First-principles data

With PBEsol, we obtain for Ag2PbSiS2Se2 (Fmm2) a lowest Γ-point phonon frequency excluding acoustic modes (imaginary reported as negative) of 14.57 cm⁻¹.

With MACE-MPA-0 (machine-learned potential), we obtain for Co1 Ru1 Ta1 (P63/mmc) a lowest Γ-point phonon frequency excluding acoustic modes (imaginary reported as negative) of 86.15 cm⁻¹.

Calculations on Co1 Si1 Ti1 (P4/nmm) (at a pressure of 10 GPa) with r2SCAN yield a lowest Γ-point phonon frequency excluding acoustic modes (imaginary reported as negative) of 181.9 cm⁻¹.

With PBEsol, we obtain for SrPdAu4 (P-6m2) a lowest Γ-point phonon frequency excluding acoustic modes (imaginary reported as negative) of 51.47 cm⁻¹, a phonon-limited in-plane resistivity ρab at 300 K of 12.49 uOhm cm, a c-axis resistivity due to electron-phonon scattering at 300 K of 9.528 uOhm cm, an electron-phonon coupling parameter of 0.211 and a mean free path of electrons at 300 K of 17.78 nm.

Calculations on bismuthinite (bismuth sulfide) (Pnma) (-2.4% uniaxial deformation along [001]) with PET-OMat-S+D3(BJ) (machine-learned potential) yield a lowest Γ-point phonon frequency excluding acoustic modes (imaginary reported as negative) of 34.97 cm⁻¹.

Calculations on Al1 As4 Ga1 Mg1 Sn1 (I-4) (at a pressure of 4 GPa) with N12 yield a lowest Γ-point phonon frequency excluding acoustic modes (imaginary reported as negative) of 59.25 cm⁻¹.

With PBEsol, we obtain for Au2 Ba1 P4 (I4/mmm) a lowest Γ-point phonon frequency excluding acoustic modes (imaginary reported as negative) of 13.29 cm⁻¹, a phonon-limited in-plane resistivity ρab at 300 K of 239.5 uOhm cm, a c-axis resistivity due to electron-phonon scattering at 300 K of 99.21 uOhm cm, an electron-phonon coupling parameter of 1.304 and a mean free path of electrons at 300 K of 2.801 nm.

With PET-OMat-S (machine-learned potential), we obtain for LaPtNiGa (R3m) a lowest Γ-point phonon frequency excluding acoustic modes (imaginary reported as negative) of 81.45 cm⁻¹.